DFT results

clean InAs(111)B-(2×2) surface, reaction GaCl3(g) → GaCl2* + Cl* (dissociative adsorption) at two atoms of one trimer (bare As and bare As), 1.92 nm² surface cell; r2SCAN+rVV10; length of the newly formed Ga-As bond in the product 2.43 Å; length of the newly formed Cl-As bond in the product 2.21 Å